According to HSE06, Ag$_2$W$_2$NbTa$_3$ in Pmm2 (under 6 GPa pressure) has an average volume per atom of 16.8 Å^3/atom.

According to r2SCAN, Ba2SrTi3O9 in Cm has an average volume per atom of 12.6 Å^3/atom.

According to PBEsol, AlTa$_5$ in C2/m (under 3 GPa pressure) has an average volume per atom of 17.2 Å^3/atom.

According to MACE-MPA-0 (machine-learned potential), Ni4SiGe3 in Pm (-1.5% biaxial strain in the (010) plane) has an average volume per atom of 13.2 Å^3/atom.